1. AgInSnTe<sub>4</sub> (I-4): HSE theoretical bandgap energy 1.31 eV
2. Ag2ScF5 (Immm), at 3 GPa: HSE theoretical bandgap energy 3.44 eV
3. CsAg2TlCl4 (P2/m), on the lattice of CsK2TlCl4: AK13 theoretical bandgap energy 4.21 eV
4. Pt<sub>3</sub>Te<sub>2</sub>Se<sub>4</sub> (Cm): HSE06+D3(BJ) theoretical bandgap energy 0.00 eV
5. Hf<sub>4</sub>AgZn (P4/mmm): HSE theoretical bandgap energy 0.00 eV
6. SrSF<sub>6</sub> (C2), at the lattice parameters of BaSF<sub>6</sub>: HISS+SOC theoretical bandgap energy 7.22 eV
7. L12 HfPt3 (Pm-3m), -1.5% biaxial strain in the (001) plane: r²SCAN+D3(BJ)-ATM+SOC theoretical bandgap energy 0.00 eV
8. Sn<sub>3</sub>S<sub>2</sub>Se (Cmcm), at the lattice parameters of Pb<sub>3</sub>S<sub>2</sub>Se: TASK theoretical bandgap energy 0.79 eV
9. AgTlGeF<sub>6</sub> (P312), -3% (0001) biaxial strain: LMBJ theoretical bandgap energy 5.03 eV
10. GeO<sub>2</sub> (I4/m): r²SCAN theoretical bandgap energy 3.81 eV [expt.: GeO2 (rutile, P42/mnm): band gap 4.68 eV]
11. MgAl<sub>2</sub>TiO<sub>6</sub> (R3), ε_[0001] = -3.6%, uniaxial: DD-RSH-CAM theoretical bandgap energy 7.02 eV
12. TaTiZn<sub>4</sub> (Pmmm), at the lattice parameters of ZrTiZn<sub>4</sub>: HSE theoretical bandgap energy 0.00 eV
13. PbSn<sub>5</sub>Te<sub>6</sub> (C2/m): MS-B86bl (remark: doubtful: the gap is so narrow that the bands may be crossed or inverted) theoretical bandgap energy 0.05 eV
14. Cs2SeI4 (I4/mmm): HISS theoretical bandgap energy 2.97 eV
15. BaSnF4 (P4/mmm): N12-SX theoretical bandgap energy 4.09 eV
16. PdAuNiSn (P3m1): SCAN theoretical bandgap energy 0.00 eV
17. Mg3Y6Cu2Ni (Cmmm), +1% biaxial strain in the (010) plane: r²SCAN+rVV10 theoretical bandgap energy 0.00 eV
18. ordered Si<sub>0.5</sub>Sn<sub>0.5</sub> (P3m1), +1.2% (10-10) biaxial strain: OFR2 theoretical bandgap energy 0.00 eV
19. InGeSb (R-3m): SG4 theoretical bandgap energy 0.00 eV
20. LuScV2O8 (I-4): HSE theoretical bandgap energy 4.17 eV
21. CuIr<sub>3</sub> (Cmmm), ε_[100] = -2.4%, uniaxial: LDA+SOC theoretical bandgap energy 0.00 eV
22. ZnAlB<sub>4</sub> (Immm): HSE theoretical bandgap energy 0.00 eV
23. Rb<sub>2</sub>ZnGeSe<sub>4</sub> (I-42m), ε<sub>biax</sub> = -3% in the (100) plane, all other strains zero: r²SCAN theoretical bandgap energy 2.03 eV
24. Rb<sub>2</sub>HfF<sub>6</sub> (Fm-3m): GGA-PBEsol theoretical bandgap energy 7.15 eV